compound; case; functional; remark; result
clean Cu(110); band of the symmetric C-H stretch of CH3 bonded to N (2 modes per cell) at the reacting site after the step SiMe3(NMe2) → SiMe3* + NMe2*, 1.1 nm² cell; r2SCAN+rVV10; "such values missed their lab check in r2SCAN+rVV10; the product may have lower forms"; "harmonic wavenumber of the band's lowest mode 2929 cm-1; harmonic wavenumber of the band's highest mode 2935 cm-1"
monoclinic gallium sesquioxide; point defect Na_Ga, octahedral Ga site, neutral; HSE06; -; "distance from Na to O (the nearest O) 2.05 Å; distance from Na to O (the 2nd nearest O) 2.12 Å; distance from Na to O (the 3rd nearest O) 2.15 Å; distance from Na to O (the 4th nearest O) 2.24 Å; distance from Na to O (the 5th nearest O) 2.26 Å; distance from Na to O (the 6th nearest O) 2.30 Å"